In₂BiSbO₈ (space group Cmmm), evaluated at temperature T = 600 K | r²SCAN | lattice thermal conductivity (a) 9.6 W/(m K) | lattice thermal conductivity (b) 5.4 W/(m K) | lattice thermal conductivity (c) 10 W/(m K)
tetragonal strontium molybdate | r²SCAN | band edge's slope at 300 K (conduction edge at a fixed lattice) -0.55 meV/K | band edge's zero point shift (conduction edge at a fixed lattice) -331 meV | band edge's shift at 300 K (conduction edge at a fixed lattice) -423 meV
Ca2ZnSi2O7 (space group P-421m) | r²SCAN | nearest neighbours (Si–O) 1.60 Å | nearest neighbours (Zn–O) 1.93 Å | nearest neighbours (Ca–O) 2.39 Å
hexagonal gallium(III) sulfide | r²SCAN | elastic constant (C11) 62.9 GPa | elastic constant (C12) 18.4 GPa | elastic constant (C13) 18.8 GPa | elastic constant (C33) 111 GPa | elastic constant (C44) 26.8 GPa
In3PO4 (space group P63) | r²SCAN | formation energy -1.6 eV/atom
Bi₂Ge₃Se₆ (space group R3m) | r2SCAN+SOC (remark: The undoped crystal's own electrons and holes change the coefficient by 10 μV/K or more up to 10²⁰ per cm³ at 300 K, up to 10²¹ at 600 K and up to 10²¹ at 900 K, and the second set's often at heavier doping and lower temperature too. Those values, of which some even have their sign reversed, hang on the overlap, and on giving electrons and holes the same relaxation time. r2SCAN can close a real gap. HSE06 gives these bands no gap) | undoped Seebeck coefficient with scattering by density of states (300 K) 13 μV/K | undoped Seebeck coefficient with scattering by density of states (600 K) 23 μV/K | undoped Seebeck coefficient with scattering by density of states (900 K) 28 μV/K
InIr₂Nb₂Sb (space group I4̄2d), n-type carriers | HSE06+SOC | highest power factor over relaxation time (300 K) 7.4 ×10¹⁰ W/(m K² s) | highest power factor over relaxation time (600 K) 19 ×10¹⁰ W/(m K² s) | highest power factor over relaxation time (900 K) 29 ×10¹⁰ W/(m K² s)
CdHg₂MgSe₄ (space group I4̄2m) | r2SCAN+rVV10 | vibrational free energy (50 K) 22 meV/atom | vibrational free energy (100 K) 14 meV/atom | vibrational free energy (200 K) -16 meV/atom | vibrational free energy (298 K) -57 meV/atom | vibrational free energy (600 K) -225 meV/atom | vibrational free energy (1000 K) -508 meV/atom